Calculated properties

Q: What does vdW-DF-C09 give for SnPtTa4Te12 (P-1) (remark: doubtful: it includes the strain energy of another functional's geometry)?
A: The energy of mixing from PtTa2Te6 and SnTa2Te6 in the C2/m structure is 7.983 meV/atom.